r2SCAN+rVV10 gives the band of the wag of NH2 bonded to Hf and Si (the lower in wavenumber of 2 such; one mode per cell) at the reacting site after the step N-HfCl3* + NH3 → N-HfCl2(NH2)* + HCl (earlier: HfCl4 binds at N-H and loses Cl as HCl) on β-Si$_{3}$N$_{4}$(0001) surface terminated with 6.0 NH$_{2}$ and 6.0 NH per nm² (1.5 nm² cell) (remark: the product may have lower forms) a fraction of the band's vibrational character from the assigned motion of 69 %. r2SCAN+rVV10 predicts that the band of the bend of OH bonded to Si (mixed with the motion of the slab's own bonds; Si-O stretch of OH bonded to Si; the higher in wavenumber of 2 such; 4 modes per cell) at the reacting site before the step O-H* + Hf(OMe)4 → O-Hf(OMe)3* + MeOH on α-cristobalite SiO2(101) with 4.9 single silanols per nm² (1.6 nm² cell) has a fraction of the band's vibrational character from the assigned motion of 67 %. r2SCAN+rVV10 predicts that the band of the bend of CH bonded to two C and Hf (mixed with the rock of CH3 bonded to N; the 2nd highest in wavenumber of 6 such; one mode per cell) at the reacting site after the step Si-H* + HfCp(NMe2)3 → Si-Hf(C5H5)(NMe2)2* + HNMe2 on (2×1)-reconstructed Si(100) surface with each dimer atom capped by a single H (1.2 nm² cell) (remark: the product may have lower forms) has a fraction of the band's vibrational character from the assigned motion of 65 %. r2SCAN+rVV10 predicts that the band of the Al-O stretch of OH bonded to two Al and Hf (mixed with the skeletal bend at Al bonded to six O; motion of the slab's own bonds; one mode per cell) at the reacting site after the step O-H* + HfI4 → O-HfI3* + HI on hydroxyl-covered (0001) face of alpha-Al$_{2}$O$_{3}$ with 15.3 bridged OH groups/nm² (1.4 nm² cell) (remark: the product may have lower forms; less sure, as it couples to atoms that were held) has a fraction of the band's vibrational character from the assigned motion of 34 %.